Simulation summary

Calculations on CrB-type NbB in Cmcm with r2SCAN yield a (1/ρ)(dρ/dT) at 300 K of 0.46 % per K, a resistivity ρ at T = 77 K of 0.62 micro-ohm cm, an electrical resistivity ρ at 300 K of a 8 nm wire oriented along the most favourable of the three axes of 24 micro-ohm cm, a 300 K current-weighted mean free path of conduction electrons of 16 nm, a Drude lifetime τD at T = 300 K of 21 fs and a Wiedemann–Franz estimate of κe at T = 300 K of 76 W/m·K.